Calculated properties

the gas-phase silylation TaI5 + SiH4 → Ta(SiH3)I4 + HI was studied in r²SCAN-D4//ωB97X-D3(BJ) (remark: not checked against measurements), where its activation enthalpy at 298 K (from separated reactants, singlet path) equals 104.6 kJ/mol.
Within PBE0-D3(BJ), the gas-phase reaction MoBr5 + SiH4 → MoHBr4 + SiH3Br (remark: not checked against measurements) is found to have an activation enthalpy at 298 K (one step, from separated reactants) of 40.2 kJ/mol and an activation entropy at 298 K and 1 bar (one step, from separated reactants) of -151 J/(mol K).
Within PBE0-D3(BJ), the gas-phase reaction Ge(nBu)Cl3 → GeHCl3 + C4H8 (C4H8: 1-butene) (remark: not checked against measurements) is found to have an activation enthalpy at 298 K (one step) of 314.8 kJ/mol and an activation entropy at 298 K and 1 bar (one step) of -10 J/(mol K).
Within PBE0-D3(BJ), the gas-phase reaction AlEt2Cl + HF → AlEtFCl + C2H6 (remark: not checked against measurements; the reactants first form a complex; the barrier from the reactants' complex may be much higher) is found to have an activation enthalpy at 298 K (one step, from separated reactants) of -26.4 kJ/mol and an activation entropy at 298 K and 1 bar (one step, from separated reactants) of -144 J/(mol K).
the gas-phase silylation reaction AlH(CH₃)₂ + Si₂H₆ → AlH(SiH₃)(CH₃) + SiH₃CH₃ was studied in PW6B95-D3(BJ)//ωB97X-D3(BJ) (remark: not checked against measurements), where its activation enthalpy at 298 K (from separated reactants, singlet path) equals 112.5 kJ/mol.
the gas-phase ligand exchange Pt(CH2CHCH2)2 + Zn(C2H5)2 → Pt(CH2CHCH2)(C2H5) + Zn(CH2CHCH2)(C2H5) was studied in ωB97M-V//ωB97X-D3(BJ) (remark: not checked against measurements; the saddle lies below the separated products), where its activation enthalpy at 298 K (from separated reactants, singlet path) equals 35.9 kJ/mol.
Within PBE0-D3(BJ), the gas-phase reaction SbH2(OtBu) → SbH2(OH) + Me2C=CH2 (remark: not checked against measurements) is found to have an activation enthalpy at 298 K (one step) of 223.2 kJ/mol and an activation entropy at 298 K and 1 bar (one step) of 11 J/(mol K).
Within ωB97M-V//ωB97X-D3(BJ), the gas-phase protolysis Rh(acac)3 + HI → Rh(acac)2I + Hacac (Hacac: acetylacetone (enol), acac: acetylacetonate) (remark: this method missed its lab check on activation energies) is found to have an activation enthalpy at 298 K (from separated reactants, singlet path) of 72.8 kJ/mol.
the gas-phase reaction InMe2Cl + HF → InMeFCl + CH4 was studied in r²SCAN-D4//PBE0-D3(BJ) (remark: not checked against measurements; the barrier from the reactants' complex may be much higher), where its activation enthalpy at 298 K (one step, from separated reactants) equals 7.9 kJ/mol.
Within PW6B95-D3(BJ)//ωB97X-D3(BJ), the gas-phase oxygen transfer Ru(chd)(CO)2 + N2O → RuO(chd)(CO)2 + N2 (chd: 1,3-cyclohexadiene) (remark: the same calculation in ωB97M-V missed its lab check on activation energies; a lower saddle may exist) is found to have an activation enthalpy at 298 K (from separated reactants, singlet path) of 123.8 kJ/mol.
the gas-phase oxidative-addition pathway from PtCl₂(CO)₂ + SiH₄ to PtH(SiH₃)Cl₂(CO)₂ was studied in CCSD(T)//ωB97X-D3(BJ) (remark: the same calculation in ωB97M-V missed its lab check on activation energies; its basis overbinds saddles with such heavy atoms, so the barrier is probably too low), where its activation enthalpy at 298 K (from separated reactants, singlet path) equals 87.4 kJ/mol.
the gas-phase reaction RuI3 + NH3 → RuI2(NH2) + HI was studied in r²SCAN-D4//PBE0-D3(BJ) (remark: not checked against measurements; the saddle lies below the separated products; the products need a change of spin; the barrier from the reactants' complex may be much higher), where its activation enthalpy at 298 K (one step, from separated reactants) equals 79.7 kJ/mol.
Within ωB97M(2)//PBE0-D3(BJ), the gas-phase reaction B(NEt2)3 → B(NHEt)(NEt2)2 + C2H4 (remark: not checked against measurements) is found to have an activation enthalpy at 298 K (one step) of 294.6 kJ/mol.
the gas-phase reaction Al(CH3CH(CH2)CH3)2(CH2CHCH2) → AlH(CH3CH(CH2)CH3)(CH2CHCH2) + CH3C(CH2)CH3 was studied in r²SCAN-D4//PBE0-D3(BJ) (remark: the same calculation in ωB97M-V missed its lab check on main-group barriers; a bond opens before this saddle, over an unknown barrier), where its activation enthalpy at 298 K (one step) equals 101.0 kJ/mol.
Within ωB97M-V//ωB97X-D3(BJ), the gas-phase reaction Hf(MeCp)2(CH3)2 + B(OH)(OSiH3)2 → Hf(OB(OSiH3)2)(MeCp)2(CH3) + CH4 (second reactant: a molecular model of boron's hydroxyl; surface modeled: silica) (remark: not checked against measurements) is found to have an activation enthalpy at 298 K (from separated reactants, singlet path) of 20.7 kJ/mol.
the abstraction InF₃(g) + CH₃(g) → InF₂(g) + CH₃F(g) was studied in ωB97M-V//ωB97X-D3(BJ) (remark: this method missed its lab check on activation energies), where its activation enthalpy at 298 K (from separated reactants, doublet path) equals 67.0 kJ/mol.
the gas-phase reaction TeHEt → Te + C2H6 was studied in CCSD(T)//PBE0-D3(BJ) (remark: not checked against measurements; the products need a change of spin), where its activation enthalpy at 298 K (one step) equals 161.0 kJ/mol.
the gas-phase reaction GeCl3(NEtMe) → GeHCl3 + MeN=CHMe was studied in ωB97M-V//PBE0-D3(BJ) (remark: not checked against measurements), where its activation enthalpy at 298 K (one step) equals 274.2 kJ/mol, its Gibbs energy of activation at 298 K and 1 bar (one step) equals 275 kJ/mol, its Gibbs energy of activation at 500 K and 1 bar (one step) equals 276 kJ/mol and its Gibbs energy of activation at 700 K and 1 bar (one step) equals 276 kJ/mol.
the gas-phase reaction BiH2(NEtMe) → BiH3 + MeN=CHMe was studied in r²SCAN-D4//PBE0-D3(BJ) (remark: not checked against measurements), where its activation enthalpy at 298 K (one step) equals 227.7 kJ/mol.
the gas-phase reaction VCp2 + HF → VCpF + CpH was studied in ωB97M(2)//PBE0-D3(BJ) (remark: not checked against measurements; the saddle lies below the separated products; the barrier from the reactants' complex may be much higher), where its activation enthalpy at 298 K (one step, from separated reactants) equals 77.7 kJ/mol.
the gas-phase reaction Ru(MeCp)(dmpd) + H2 → Ru(MeCp)H + Hdmpd (dmpd: 2,4-dimethylpentadienyl) was studied in ωB97M(2)//PBE0-D3(BJ) (remark: not checked against measurements; the saddle lies below the separated products; oxidative addition wasn't searched), where its activation enthalpy at 298 K (one step, from separated reactants) equals 197.5 kJ/mol.
Within ωB97M-V//ωB97X-D3(BJ), the gas-phase oxidative addition MoHCp(CO)2 + NH3 → MoH2(NH2)Cp(CO)2 (remark: this method missed its lab check on activation energies) is found to have an activation enthalpy at 298 K (from separated reactants, singlet path) of 26.9 kJ/mol.
Within ωB97M(2)//PBE0-D3(BJ), the gas-phase reaction TiF4 + NH3 → TiF3(NH2) + HF (remark: not checked against measurements; the saddle lies below the separated products; the barrier from the reactants' complex may be much higher) is found to have an activation enthalpy at 298 K (one step, from separated reactants) of 78.7 kJ/mol.
the gas-phase reaction SiI4 + H2S → SiI3(SH) + HI was studied in r²SCAN-D4//PBE0-D3(BJ) (remark: not checked against measurements; the barrier from the reactants' complex may be much higher), where its activation enthalpy at 298 K (one step, from separated reactants) equals 118.5 kJ/mol.